DFT results

According to r2SCAN+rVV10, Sr2N (R-3m) has a magnetic moment of 0.00 μB per atom.